## Ga$_{2}$AlAs$_{3}$ (space group Imm2, #44), +1.5% biaxial strain in the (001) plane
GGA-PBEsol results
hole mass (harmonic mean over directions): 0.107 m_e
energy relative to the unstrained cell: 3.387 meV/atom
mean in-plane stress, positive in tension: 1.581 GPa

## ordered Hf$_{0.5}$Zr$_{0.5}$S$_{2}$ (space group P2/m, #10)
GW (G0W0@PBE) results
calculated smallest direct gap: 1.723 eV

## perovskite-type Mn$_{4}$C, -3% biaxial strain in the (111) plane, other dimensions held
GGA-PBE results
remark: doubtful
calculated band gap: 0.00 eV

## GeBi$_{2}$Sb$_{2}$Te$_{7}$ (space group P3m1, #156), -2.4% biaxial strain in the (0001) plane, other dimensions held
optB88-vdW results
hole mass (harmonic mean over directions): 0.065 m_e
energy relative to the unstrained cell: 11.45 meV/atom
mean in-plane stress, positive in tension: -2.341 GPa

## Zr$_{3}$SiO$_{8}$ (space group P$\bar{4}$3m, #215), +2.4% uniaxial strain along [110]
GGA-PBEsol results
calculated band gap: 3.76 eV

## TaSnSe$_{4}$ (space group P$\bar{3}$m1, #164)
PET-OMat-S (machine-learned potential) results
remark: doubtful: it includes the strain energy of another functional's geometry
energy of formation: -0.38 eV/atom

## ordered InP$_{0.2}$As$_{0.8}$ (space group I$\bar{4}$m2, #119)
r²SCAN results
lattice constant a: 4.295 Å
lattice constant c: 30.29 Å
density: 5.379 g/cm³
mean distance to the nearest neighbour: 2.622 Å
shortest distance from As to its first shell of neighbours: 2.638 Å
longest distance from As to its first shell of neighbours: 2.640 Å

## PX-phase PbTiO$_{3}$, -1% uniaxial strain along [110]
optB88-vdW results
hole mass (harmonic mean over directions): 1.397 m_e
energy relative to the unstrained cell: 0.471 meV/atom
uniaxial stress, positive in tension: -1.001 GPa

## BaCaTi$_{2}$O$_{6}$ (space group Imm2, #44), -1% biaxial strain in the (100) plane
GGA-PBEsol results
mean electron mass: 0.81 m_e

## Al$_{6}$P$_{5}$As (space group P3m1, #156)
GGA-PBEsol results
remark: without LO-TO splitting
top optical phonon: 471 cm-1

## Ga$_{4}$PAsSb$_{2}$ (space group Cm, #8), -0.8% biaxial strain in the (001) plane
GGA-PBEsol results
longest distance from As to its first shell of neighbours: 2.467 Å
strain normal to the (001) plane: 0.598 %

## SrNi$_{2}$As$_{2}$ (space group P4/nmm, #129)
GGA-PBE results
remark: doubtful: it includes the strain energy of another functional's geometry
energy of formation: -0.63 eV/atom

## Sn$_{3}$Si$_{2}$C$_{3}$ (space group P3m1, #156), on the lattice of Ge3Si2C3
GGA-PBEsol results
calculated band gap: 0.00 eV

## ordered Si$_{2.5}$Ge$_{0.5}$P$_{4}$ (space group Pm, #6)
GGA-PBE results
volume: 21.3 Å³/atom

## TlI, 2D sheet
DFT-LDA results
mean electron mass: 0.21 m_e

## PbSnGeTe4, sheet
PW91 results
calculated band gap: 0.00 eV